At the r2SCAN on r2SCAN+rVV10 geometries level, a surface Ni atom (bonded to 3 Si, and to N of the adsorbate; level with the adsorbate-free surface's top heavy atom) beside reacted NO (split into N (on Ni and Si) and O (on Si)) on bare Pnma-NiSi(010) (shortest cell edge along b) (adsorbed at a surface density of 0.89 × 10¹⁴ per cm²) (remark: the thin slab distorts; the surface is metastable, as it has a lower form; other products may be lower) shows a Bader effective charge of nickel in the ground state of -0.21 e and a net Bader charge of the core-ionized nickel atom, core-hole charge included of 0.11 e.